| compound | symmetry | case | functional | result |
|---|---|---|---|---|
| Hf2CN | P4/mmm, no. 123 | (001)-plane biaxial strain: -0.8% | PBEsol | lowest ω_opt(Γ) (< 0 if imaginary) 160.2 cm-1 |
| O3-NaScO2 | - | +3% biaxial (0001) strain at constant perpendicular cell length | PBEsol | lowest ω_opt(Γ) (< 0 if imaginary) 146.4 cm-1; mean clamped-ion dielectric constant 3.894; static refractive index n(0) averaged over directions 1.973; birefringence Δn (ne − no) -0.300 |
| ordered Al0.75In0.25P | P-43m, no. 215 | under uniaxial strain of +0.5% in the [001] direction | PBE+D3(BJ) | lowest ω_opt(Γ) (< 0 if imaginary) 90.53 cm-1 |
| Ba3MgP2O | P4/mmm | - | SevenNet-l3i5 (machine-learned potential) | lowest ω_opt(Γ) (< 0 if imaginary) -118.0 cm-1 |
| CsTlSn2Cl6 | P4/mmm, no. 123 | - | PET-OMat-S (machine-learned potential) | lowest ω_opt(Γ) (< 0 if imaginary) -38.22 cm-1 |
| AgAlSSe | R3m, no. 160 | +3% biaxial (0001) strain at constant perpendicular cell length | PET-OMAD-S+D3(BJ) (machine-learned potential) | lowest ω_opt(Γ) (< 0 if imaginary) 52.08 cm-1 |
| ordered HgS0.5Se0.5 | P-4m2, no. 115 | - | vdW-DF2 | lowest ω_opt(Γ) (< 0 if imaginary) 26.87 cm-1 |
| MgAl2 | P-3m1 | - | LDA | lowest ω_opt(Γ) (< 0 if imaginary) 129.5 cm-1 |
| In2AsP | P-4m2 | - | GFN1-xTB (tight binding) | lowest ω_opt(Γ) (< 0 if imaginary) 33.32 cm-1 |
| ZrHf2TiS8 | C222 | - | MACE-MPA-0 (machine-learned potential) | lowest ω_opt(Γ) (< 0 if imaginary) -72.18 cm-1 |
| NbCrAlC | P63mc | - | MACE-MPA-0 (machine-learned potential) | lowest ω_opt(Γ) (< 0 if imaginary) 83.06 cm-1 |
| fluorite-type NbH2 | - | - | PET-OMat-S (machine-learned potential) | lowest ω_opt(Γ) (< 0 if imaginary) 1084 cm-1 |
| PbS | - | sheet, at the lattice parameters of PbSe | LDA | lowest ω_opt(Γ) (< 0 if imaginary) -47.18 cm-1 |
| CoAl3 | Pm-3m, no. 221 | under uniaxial strain of +1.2% in the [111] direction | SevenNet-l3i5 (machine-learned potential) | lowest ω_opt(Γ) (< 0 if imaginary) 127.6 cm-1 |
| GeSnO4 | Cmmm | - | rigid-ion Morse (force field) | lowest ω_opt(Γ) (< 0 if imaginary) 166.5 cm-1 |
| AlB2 | P6/mmm | - | r2SCAN | lowest ω_opt(Γ) (< 0 if imaginary) 303.9 cm-1 |
| NbSe2 | - | sheet, +0.5% uniaxial strain in its plane, at right angles to a shortest lattice vector | GFN1-xTB (tight binding) | lowest ω_opt(Γ) (< 0 if imaginary) 110.1 cm-1 |
| hcp Ag | P63/mmc | +1% uniaxial strain along [0001], other dimensions held | PET-OMAD-S (machine-learned potential) | lowest ω_opt(Γ) (< 0 if imaginary) 73.20 cm-1 |
| stannite-type Cu2ZnGeTe4 | - | - | LDA | lowest ω_opt(Γ) (< 0 if imaginary) 53.75 cm-1 |
| ordered Al0.6Ga0.4P0.2As0.8 | R3m, no. 160 | - | GFN1-xTB (tight binding) | lowest ω_opt(Γ) (< 0 if imaginary) 39.77 cm-1 |
| γ-GaSe | R3m | +1.5% biaxial strain in the (0001) plane | MACE-MPA-0+D3(BJ) (machine-learned potential) | lowest ω_opt(Γ) (< 0 if imaginary) 57.27 cm-1 |
| PdNi3GeSi3 | Pm | - | MACE-MPA-0 (machine-learned potential) | lowest ω_opt(Γ) (< 0 if imaginary) 109.2 cm-1 |
| Cd2AsBr | R3m, no. 160 | at the lattice parameters of Cd2AsI | LDA | lowest ω_opt(Γ) (< 0 if imaginary) 29.79 cm-1 |
| LiNa2CuSe2 | P-6m2, no. 187 | - | SevenNet-l3i5 (machine-learned potential) | lowest ω_opt(Γ) (< 0 if imaginary) 48.87 cm-1 |